DFT results

| crystal | symmetry | case | theory | remark | result |
|---|---|---|---|---|---|
| ordered Ba₀.₅Sr₀.₅HfO₃ | #123 | (110)-plane biaxial strain: +0.5% | PET-OMAD-S (machine-learned potential) | - | E_strain 0.706 meV/atom; mean in-plane normal stress in the tension-positive convention 1.594 GPa |
| ordered Hg₀.₅Zn₀.₅S₀.₅Se₀.₅ | #156 | (0001)-plane biaxial strain: -4.5% | Stillinger-Weber (force field) | - | E_strain 31.26 meV/atom; mean in-plane normal stress in the tension-positive convention -4.529 GPa |
| ordered In₀.₂Ga₀.₈N | #160 | (0001)-plane biaxial strain: +3% | DFT (LDA) | doubtful | E_strain 24.71 meV/atom |
| C1 Hf4 N3 | #65 | +1.5% uniaxial strain parallel to [010] | PET-OMat-S (machine-learned potential) | - | E_strain 3.504 meV/atom; uniaxial stress (tension positive) 6.180 GPa |
| MgCd3Hg3Te7 | R3m | -1% biaxial strain in the (0001) plane | DFT-PBEsol | - | E_strain 1.675 meV/atom; mean in-plane normal stress in the tension-positive convention -0.739 GPa |
| InTe | - | sheet, +2% biaxial strain in its plane | DFT-PBE | - | E_strain 4.691 meV/atom; mean in-plane stress (σ_xx + σ_yy)/2 (negative in compression) 0.957 N/m |
| ordered ZnS₀.₂₅Se₀.₅Te₀.₂₅ | #25 | +1% uniaxial strain parallel to [100] | vdW-DF-cx | - | E_strain 0.450 meV/atom; uniaxial stress (tension positive) 0.598 GPa |
| Ba2F2ClI | P4mm | +1% uniaxial strain along [110], other dimensions held | DFT (LDA) | - | E_strain 0.645 meV/atom; uniaxial stress (tension positive) 0.815 GPa |
| Y2ScInN4 | I4/mmm | +2% biaxial strain in the (110) plane | PET-OMAD-S+D3(BJ) (machine-learned potential) | - | E_strain 11.19 meV/atom; mean in-plane normal stress in the tension-positive convention 6.929 GPa |
| Na2LiF3 | P-3m1 | +1% biaxial strain in the (0001) plane | DFT-PBE | - | E_strain 0.412 meV/atom; mean in-plane normal stress in the tension-positive convention 1.009 GPa |
| 4H-GeC | - | (0001)-plane biaxial strain: +2% | DFT (LDA) | - | E_strain 14.41 meV/atom; mean in-plane normal stress in the tension-positive convention 9.702 GPa |
| Ca1 H1 Mg1 N1 | #109 | (100) biaxial strain, ε_∥ = +1.5%, ε_⊥ = 0 | DFT (LDA) | - | E_strain 3.148 meV/atom; mean in-plane normal stress in the tension-positive convention 2.481 GPa |
| O2 S1 Se1 Sr2 | #9 | (001) biaxial strain, ε_∥ = +3%, ε_⊥ = 0 | PET-MAD-S 1.6+D3(BJ) (machine-learned potential) | - | E_strain 16.64 meV/atom; mean in-plane normal stress in the tension-positive convention 3.894 GPa |
| cesium gallium niobium bromide (Cs₄GaNbBr₁₂) | #166 | -0.5% uniaxial strain parallel to [11̄00] | DFT-PBE | - | E_strain 0.039 meV/atom; uniaxial stress (tension positive) -0.045 GPa |
| Ge1 Ni1 Pt3 Si3 | #6 | (010)-plane biaxial strain: -2.4% | PET-OMat-S (machine-learned potential) | - | E_strain 9.922 meV/atom; mean in-plane normal stress in the tension-positive convention -4.509 GPa |
| HfGeO4 | I41/a | -3% biaxial strain in the (001) plane | PET-OMAD-S+D3(BJ) (machine-learned potential) | - | E_strain 29.61 meV/atom; mean in-plane normal stress in the tension-positive convention -16.12 GPa |
| zinc tin nitride (ZnSnN₂) | #160 | (0001)-plane biaxial strain: +1% | PET-OMAD-S (machine-learned potential) | - | E_strain 2.504 meV/atom; mean in-plane normal stress in the tension-positive convention 2.954 GPa |
| La-Pt compound LaPt₅ | #191 | (0001) biaxial strain, ε_∥ = +3%, ε_⊥ = 0 | DFT-PBE | - | E_strain 39.54 meV/atom; mean in-plane normal stress in the tension-positive convention 9.954 GPa |
| ordered Hf₀.₂₅Ti₀.₇₅O₂ | #47 | -0.8% uniaxial strain parallel to [010] | GFN1-xTB (tight binding) | - | E_strain 0.533 meV/atom; uniaxial stress (tension positive) -2.168 GPa |
| ordered RuGe₀.₂₅Si₀.₇₅ | #146 | (0001)-plane biaxial strain: -1.5% | DFT-r2SCAN | - | E_strain 8.804 meV/atom; mean in-plane normal stress in the tension-positive convention -7.074 GPa |
| IrNiSi2 | Pmn21 | +3% biaxial strain in the (001) plane, other dimensions held | PET-OMAD-S (machine-learned potential) | - | E_strain 32.37 meV/atom; mean in-plane normal stress in the tension-positive convention 12.20 GPa |
| TlSbO2 | P4mm | -2.25% biaxial strain in the (001) plane, other dimensions held | MACE-MPA-0+D3(BJ) (machine-learned potential) | - | E_strain 7.999 meV/atom; mean in-plane normal stress in the tension-positive convention -3.014 GPa |
| C5 Si3 Ti2 | #160 | (0001)-plane biaxial strain: +1.5% | DFT-PBE | - | E_strain 6.403 meV/atom; mean in-plane normal stress in the tension-positive convention 5.849 GPa |
| ordered Ge₀.₅Si₀.₅O₂ | #65 | +2% uniaxial strain parallel to [100] | DFT (LDA) | - | E_strain 4.992 meV/atom; uniaxial stress (tension positive) 9.735 GPa |
| Cd2 Se1 Te2 Zn1 | #44 | [010]–[001] shear strain: +4.5% | Stillinger-Weber (force field) | - | E_strain 5.448 meV/atom; shear stress 1.296 GPa |
| strontium palladium arsenide (SrPd₂As₂) | #139 | (001)-plane biaxial strain: +3% | PET-OMat-S (machine-learned potential) | - | E_strain 10.69 meV/atom; mean in-plane normal stress in the tension-positive convention 2.605 GPa |
| ordered Sn₀.₅Si₀.₅C | #115 | (100)-plane biaxial strain: -1% | DFT-PBEsol | - | E_strain 3.455 meV/atom; mean in-plane normal stress in the tension-positive convention -4.246 GPa |
| Mg7ZnO8 | Cmmm | -2.25% uniaxial strain along [100], other dimensions held | PET-OMAD-S+D3(BJ) (machine-learned potential) | - | E_strain 5.329 meV/atom; uniaxial stress (tension positive) -8.449 GPa |
| 4H-Ge | - | (0001) biaxial strain, ε_∥ = +2%, ε_⊥ = 0 | DFT-PBEsol | doubtful | E_strain 9.158 meV/atom |
| Al3 As1 P2 | #44 | (001) biaxial strain, ε_∥ = +2.4%, ε_⊥ = 0 | DFT-PBE | - | E_strain 12.88 meV/atom; mean in-plane normal stress in the tension-positive convention 3.806 GPa |
| ordered Sc₀.₂₅Ga₀.₇₅N | #221 | (110)-plane biaxial strain: +0.5% | DFT-PBEsol | - | E_strain 0.662 meV/atom; mean in-plane normal stress in the tension-positive convention 2.329 GPa |
| niobium tungsten vanadium oxide (Nb₂WVO₈) | #12 | (100)-plane biaxial strain: +1.6% | MACE-MPA-0 (machine-learned potential) | not the ground state; doubtful: it relaxed to a cell whose proportions differ from the given one's by over 8% | E_strain 3.484 meV/atom; mean in-plane normal stress in the tension-positive convention 2.905 GPa |